DFT results

Task: estimate the WC result for ordered SnS<sub>1.4</sub>Se<sub>0.6</sub> (P3m1) (P3m1 order with 10% unlike pairs) (remark: doubtful: it includes the strain energy of another functional's geometry).
Answer: relative energy taking the P3m1 atomic ordering with 30% unlike-species pairs as zero -0.920 meV per atom

Q: What does WC give for ordered WS<sub>0.75</sub>Se<sub>1.25</sub> (P3m1) (P3m1 order with 10% unlike pairs) (remark: doubtful: it includes the strain energy of another functional's geometry)?
A: The relative energy taking the P3m1 atomic ordering with 30% unlike-species pairs as zero is 3.270 meV per atom.